DFT results

[r²SCAN] low-density a-InGaZnO4 model with ρ = 5.24 g·cm⁻³, O atom (bonded to 3 In and 1 Zn; 3.86 Å from the defect) at interstitial H (charge -1; as H on metal; nearest metals Zn at 1.6 Å, Zn at 2.6 Å, Ga at 2.7 Å, Zn at 3.1 Å and In at 3.1 Å) (remark: such values missed their lab check; a learned potential made the glass; usually not the lowest form at this charge; the sign means little, as η is near 1): ¹⁷O C_Q = 2.53 MHz, asymmetry parameter η of the electric field gradient tensor = 0.97